Calculated properties

crystal, symmetry, case, theory, result
intermetallic WNi5PtCu5, "Cm, No. 8", under 10 GPa, MS-PBEl, density of states within about 0.4 eV of the Fermi energy 0.585 states/eV per atom
uranium nickel germanide UNi6Ge6, "P6/mmm, No. 191", -, HSE06, density of states within about 0.4 eV of the Fermi energy 0.235 states/eV per atom; degree of spin polarisation around E_F 14.08 %; max. atomic spin moment m_s 1.869 Bohr magnetons
intermetallic PdAgZnAl, "P4/nmm, No. 129", -, HSEsol, density of states within about 0.4 eV of the Fermi energy 0.217 states/eV per atom
intermetallic MnPtCuAl, "F-43m, No. 216", ↑↑↓↓ spin order, vdW-DF2, density of states within about 0.4 eV of the Fermi energy 0.582 states/eV per atom; max. atomic spin moment m_s 3.568 Bohr magnetons
Ca2Hf2Ni11Pd, I4/mmm, -, r2SCAN, density of states within about 0.4 eV of the Fermi energy 0.676 states/eV per atom; degree of spin polarisation around E_F -50.35 %; max. atomic spin moment m_s 0.414 Bohr magnetons
Ti3TaC3, Cmcm, +0.8% biaxial strain in the (010) plane, r2SCAN, density of states within about 0.4 eV of the Fermi energy 0.353 states/eV per atom; strain energy 2.288 meV/atom; average in-plane stress (tensile positive) 3.796 GPa
intermetallic Y2Pt10Cd3Ga, "Amm2, No. 38", -, r2SCAN, density of states within about 0.4 eV of the Fermi energy 0.439 states/eV per atom
yttrium rhodium oxide Y5Rh2O12, "C2/m, No. 12", under 16 GPa, PBEsol, density of states within about 0.4 eV of the Fermi energy 0.431 states/eV per atom; degree of spin polarisation around E_F -17.63 %
ordered Ba1.5Sr0.5NiPO6, "P-4m2, No. 115", -, r2SCAN, density of states within about 0.4 eV of the Fermi energy 0.444 states/eV per atom; degree of spin polarisation around E_F -66.66 %; max. atomic spin moment m_s 1.743 Bohr magnetons
intermetallic Fe4Co6MnPd5, "P-1, No. 2", -, r2SCAN, density of states within about 0.4 eV of the Fermi energy 0.773 states/eV per atom; degree of spin polarisation around E_F -67.71 %; max. atomic spin moment m_s 3.741 Bohr magnetons
tantalum niobium molybdenum sulfide TaNb2MoS8, "Pmm2, No. 25", under 1.5 GPa, LDA, density of states within about 0.4 eV of the Fermi energy 0.581 states/eV per atom
iridium aluminum oxide IrAlO4, "Cmmm, No. 65", -, PBEsol, density of states within about 0.4 eV of the Fermi energy 0.449 states/eV per atom; relative energy E_rel (reference: I41md ordering) 52.80 meV/atom
MnZn12, Im-3, on the lattice of MnAl12, r2SCAN, density of states within about 0.4 eV of the Fermi energy 0.357 states/eV per atom; degree of spin polarisation around E_F -8.68 %; max. atomic spin moment m_s 3.677 Bohr magnetons
zirconium boride ZrB12, "Fm-3m, No. 225", +2.4% biaxial strain parallel to (111), WC, density of states within about 0.4 eV of the Fermi energy 0.105 states/eV per atom
MnNiSn, Cmcm, -, PBEsol, density of states within about 0.4 eV of the Fermi energy 0.680 states/eV per atom; degree of spin polarisation around E_F -32.80 %; G_H 50.16 GPa; modulus of elasticity (Hill average) 133.6 GPa; highest phonon frequency at q = 0 for the cell used in the calculation 264.2 cm-1; max. atomic spin moment m_s 3.180 Bohr magnetons
Hf4CB, "I41md, No. 109", -, HSE06, density of states within about 0.4 eV of the Fermi energy 0.477 states/eV per atom